Li3N (trilithium nitride) (P6/mmm), neutral vacancy on the Li sublattice (V_Li) (6-fold site), 32-atom cell, N-rich by DFT (PBEsol) => E_f 0.8 eV
Ti3NbC2Si2 (Pmm2), neutral Si-on-Nb antisite defect (Si_Nb), 32-atom cell, from the pure elements by PET-OMAD-S (machine-learned potential) => E_f 0.3 eV
alpha-ditantalum carbide, neutral Ta interstitial (Ta_i), 27-atom cell, C-rich by PET-OMat-S (machine-learned potential) => E_f 10.2 eV
calcite-type indium orthoborate (R-3c), neutral vacancy on the In sublattice (V_In), 40-atom cell, from the pure elements by DFT (LDA) (remark: doubtful: it includes the strain energy of another functional's geometry) => E_f 10.2 eV
SnGe4Si7 (P1), neutral Sn-on-Si antisite defect (Sn_Si) (site 1 of 7), 24-atom cell, from the pure elements by r²SCAN+SOC (remark: doubtful: it includes the strain energy of another functional's geometry) => E_f 0.5 eV
Cu2Na2TeO6 (C2/m), neutral vacancy on the Cu sublattice (V_Cu), 33-atom cell, from the pure elements by PET-OMat-S (machine-learned potential) => E_f 1.5 eV
orthorhombic barium titanium oxide, neutral H at an interstitial site (H_i), 30-atom cell, from the pure elements by RPBE (remark: doubtful: it includes the strain energy of another functional's geometry) => E_f 1.3 eV
Si (elemental silicon) (P-1), neutral Si vacancy (V_Si) (site 1 of 4), 32-atom cell, from the pure elements by spline MEAM (force field) => E_f 2.6 eV
Mg5Zn2O7 (P-1), neutral H interstitial, 28-atom cell, from the pure elements by DFT (PBE) => E_f 3.0 eV
demicheleite-(Cl) (BiSCl) (Pnma), neutral S-on-Cl antisite, 24-atom cell, from the pure elements by MACE-MPA-0+D3(BJ) (machine-learned potential) (remark: doubtful: it relaxed to a cell whose proportions differ from the given one's by over 8%) => E_f 1.8 eV
HfTiSe2Te2 (P3m1), neutral Te-on-Se antisite (next to 3 Ti), 24-atom cell, from the pure elements by DFT (LDA) (remark: doubtful: it includes the strain energy of another functional's geometry) => E_f 0.5 eV
MnMg4O5 (R-3m), neutral vacancy on the O sublattice (V_O) (site 2 of 3), 40-atom cell, from the pure elements by DFT (LDA) (remark: doubtful: it includes the strain energy of another functional's geometry) => E_f 6.0 eV